NV⁻ center in 3C-SiC with three Ge cap atoms under (−2, −2, +1.5)% strain / ΔSCF r2SCAN with Berry-phase dipoles / Stark dipole (z component): 0.978 D